First-principles data

We ran PBEsol on Nb3Fe2Co4Al3 (P-3m1) and found that its shear modulus is 94 GPa and its Young's modulus is 246 GPa. We ran r2SCAN+U on FeTiSiO5 (No. 9) and found that its shear modulus is 75 GPa and its Young's modulus is 193 GPa.